DFT results

Bi2PdRh2Mg (Cmmm), spin-orbit: if heavy
functional: the Boltzmann equation for a metal (r2SCAN, scaled by Ziman's formula, with PBEsol's spin-orbit correction)
Ziman resistivity ρ_e-ph at T = 77 K (r²SCAN plus SOC correction, if any): 8.32 uOhm cm

AuMg5Ca (Cmcm), spin-orbit: if heavy
functional: the Boltzmann equation for a metal (r2SCAN, scaled by Ziman's formula, with PBEsol's spin-orbit correction)
Ziman resistivity ρ_e-ph at T = 77 K (r²SCAN plus SOC correction, if any): 2.16 uOhm cm